Calculated properties

1. TiRu in Pm-3m, on the lattice of TiFe: SevenNet-l3i5 (machine-learned potential) (remark: without LO-TO splitting) highest Γ-point phonon frequency 240 cm-1
2. Mo2Ti3N5 in Immm: PBEsol density of states N(E) averaged over approximately EF ± 0.2 eV 0.414 states/eV per atom
3. Ti2N2O in I4/mmm: PBE arithmetic mean of the Voigt and Reuss shear moduli 44.35 GPa, VRH-averaged elastic modulus E 122.4 GPa, Poisson's ratio (Hill) 0.380, vL (polycrystal) 8.389 km s⁻¹, polycrystalline transverse sound velocity 3.696 km s⁻¹
4. VNbCN in P-6m2: r²SCAN density of states N(E) averaged over approximately EF ± 0.2 eV 0.513 states/eV per atom, mean carrier speed at the Fermi energy 4.737 10⁵ m/s
5. In2AlAs3 in I-4m2, -3% uniaxial strain along [110], other dimensions held: r²SCAN (remark: without LO-TO splitting) highest Γ-point phonon frequency 362 cm-1
6. Au2WS4 in P-42m, +3% uniaxial strain along [110]: PBE+D3(BJ) a-axis lattice constant 5.746 Å, c lattice constant 5.135 Å, theoretical density 6.923 g/cm^3, mean nearest-neighbour (NN) spacing 2.327 Å, shortest W–X distance (X in the first shell) 2.269 Å, longest W–neighbour distance in the first coordination sphere 2.270 Å
7. chalcopyrite zinc tin diphosphide in I-42d, -1.5% uniaxial strain along [001]: PBEsol a-axis lattice constant 5.652 Å, c lattice constant 11.11 Å, theoretical density 4.603 g/cm^3, mean nearest-neighbour (NN) spacing 2.397 Å, shortest Sn–X distance (X in the first shell) 2.514 Å, longest Sn–neighbour distance in the first coordination sphere 2.514 Å; vs experiment: unstrained ZnSnP2 (chalcopyrite, I-42d): a = 5.652, c = 11.305 Å (298 K), density = 4.53 g/cm³ (from lattice constants)
8. Ag5PdSn2 in Pm: r²SCAN cell volume per atom 18.2 Å³ per atom